Task: estimate the DFT (LDA) result for C20H14N2 (No. 2) (under 2 GPa).
Answer: electron effective mass 2.71 m_0

Q: What does rev-vdW-DF2 give for WZr2S4Se2 (No. 187)?
A: The density of electronic states g(E) within roughly 0.2 eV on either side of the Fermi level is 0.367 states/eV per atom.

Task: estimate the WC result for Sc4C (No. 64) (fixed Sc4O cell).
Answer: density of electronic states g(E) within roughly 0.2 eV on either side of the Fermi level 1.641 states/eV per atom

Q: What does PET-OMat-S (machine-learned potential) give for Ba2ZnO3 (Immm) (+1% uniaxial strain along [100])?
A: The strain-induced change in total energy is 0.499 meV per atom and the axial stress under uniaxial loading (tensile positive) is 0.874 GPa.

Task: estimate the MS0 result for CsCl-type thallium bromide.
Answer: electron effective mass 0.23 m_0
As measured, it has an electron mass of 0.52 m_e (polaron mass, cyclotron resonance).

Task: estimate the SOGGA result for IrRh2Co2Pt3 (No. 69) (fixed IrRh2Co2Ni3 cell).
Answer: magnetic moment 0.52 μB/atom

Q: What does vdW-DF2 give for Cu2CrSiSe4 (No. 31) ((100) plane strained biaxially by +2.4%)?
A: The magnetic moment is 0.50 μB/atom.

Q: What does MACE-MPA-0 (machine-learned potential) give for Ba3Ga4Ge2 (C2/m) (-0.75% biaxial strain in the (001) plane)?
A: The strain-induced change in total energy is 0.833 meV per atom and the average in-plane stress (σxx + σyy)/2 (tensile > 0) is -0.641 GPa.

Task: estimate the DFT-r2SCAN result for GaB5N3As3 (Cm).
Answer: density 4.404 g cm⁻³, average nearest-neighbor distance 1.730 Å, unit cell dimension a 12.60 Å, unit-cell edge length b 2.646 Å, unit cell dimension c 8.844 Å and angle between the a and c axes of the conventional cell 92.68 °

Q: What does PET-MAD-S 1.6 (machine-learned potential) give for Ga2InP2As (No. 25)?
A: The V/N is 22.8 A^3/atom.

Task: estimate the PET-OMat-S (machine-learned potential) result for SnGeSi3 (No. 44).
Answer: K0 66 GPa

Task: estimate the DFT-r2SCAN result for tetragonal zircon bismuth vanadate (No. 141) ((001) plane strained biaxially by +1.2%).
Answer: harmonic average of the effective mass of holes over crystal directions 0.813 m_0, strain-induced change in total energy 2.125 meV per atom and average in-plane stress (σxx + σyy)/2 (tensile > 0) 2.202 GPa

Q: What does BEEF-vdW give for In2SbAs (No. 187)?
A: The heat of formation is 0.05 eV per atom.

Task: estimate the DFT-PBEsol result for BaPtSi (No. 198).
Answer: density of electronic states g(E) within roughly 0.4 eV on either side of the Fermi level 0.293 states/eV per atom

Task: estimate the DFT (LDA) result for ScSiIO6 (No. 149).
Answer: median optical excitation energy 4.744 eV

Q: What does DFT-PBEsol give for Ti2WRu4Co (No. 12)?
A: The V/N is 13.7 A^3/atom.